First-principles data

Crystal; Space group; Case; Theory; Remark; P site-projected magnetic moment inside the PAW augmentation sphere, defect charge 0 [μ_B]
zinc-blende cadmium sulfide; F-43m, No. 216; phosphorus interstitial defect; r²SCAN; "the spin is unsure; a lower state may be missing"; 0.24